Calculated properties

HSE06-D3(BJ)//r2SCAN+rVV10 run on m-HfO2(-111) with surface hydroxyls present as bridging OH (2.3 nm⁻²) and terminal OH (2.3 nm⁻²), reaction O-H* + Ru(EtCp)2 → O-Ru(EtCp)* + EtCpH (Ru(EtCp)2 = bis(ethylcyclopentadienyl)ruthenium), supercell area of 1.31 nm² (remark: not checked against measurements) finished: reaction energy (from the separated reactants to the adsorbed products) = 0.39 eV, reaction energy (from the separated reactants to the separated products) = 1.99 eV, reaction energy (from the separated reactants to the separated products, with the surface annealed) = 1.66 eV, desorption energy of the gaseous product = 1.60 eV